Computed values

With the study of doping limits (r2SCAN, against HSE06's band edges), we obtain for tetragonal Ag2AlBO4 in I-4 an E_CBM − E_pin for n-type doping of 0.75 eV and a VBM-referenced Fermi energy at the hole-doping limit of -0.10 eV. Calculations on orthorhombic SrAu2SiSe4 in C2221 with the study of doping limits (r2SCAN+rVV10, against HSE06's band edges) yield an E_CBM − E_pin for n-type doping of 1.01 eV. With the study of doping limits (r2SCAN, against HSE06's band edges), we obtain for palmierite-type barium orthovanadate an E_CBM − E_pin for n-type doping of -0.10 eV. With the study of doping limits (r2SCAN+rVV10, against HSE06's band edges), we obtain for monoclinic aluminium sulfide in Cc an E_CBM − E_pin for n-type doping of -0.33 eV and a VBM-referenced Fermi energy at the hole-doping limit of 0.28 eV. With the study of doping limits (r2SCAN, against HSE06's band edges), we obtain for khibinskite (K2ZrSi2O7) an E_CBM − E_pin for n-type doping of 1.08 eV. With the study of doping limits (r2SCAN, against HSE06's band edges), we obtain for rhombohedral SmAg3Se3 in R-3 an E_CBM − E_pin for n-type doping of 0.54 eV and a VBM-referenced Fermi energy at the hole-doping limit of 0.31 eV. With the study of doping limits (r2SCAN+rVV10, against HSE06's band edges), we obtain for Sr3Ga2O6 in I4/mmm an E_CBM − E_pin for n-type doping of 0.00 eV and a VBM-referenced Fermi energy at the hole-doping limit of 0.69 eV. Calculations on monoclinic Ca2BiScO6 in P21/c with the study of doping limits (r2SCAN, against HSE06's band edges) yield an E_CBM − E_pin for n-type doping of 1.04 eV and a VBM-referenced Fermi energy at the hole-doping limit of 1.74 eV.